Simulation summary

[PBEsol] Ag5AuSn2 (#38): E_form = -0.06 eV/atom